Calculated properties

Task: estimate the CCSD(T)//ωB97X-D3(BJ) result for the homogeneous gas-phase protolytic reaction between GeH(NH<sub>2</sub>)<sub>3</sub> and NH<sub>3</sub> producing Ge(NH<sub>2</sub>)<sub>4</sub> and H<sub>2</sub>.
Answer: H(products) − H(reactants) at 298 K -21.5 kJ mol⁻¹

Task: estimate the PBE0-D3(BJ)//ωB97X-D3(BJ) result for the vapor-phase protolysis SiCl(CH<sub>3</sub>)<sub>2</sub>(N(CH<sub>3</sub>)<sub>2</sub>) + HCl → SiCl<sub>2</sub>(CH<sub>3</sub>)(N(CH<sub>3</sub>)<sub>2</sub>) + CH<sub>4</sub>.
Answer: H(products) − H(reactants) at 298 K -97.0 kJ mol⁻¹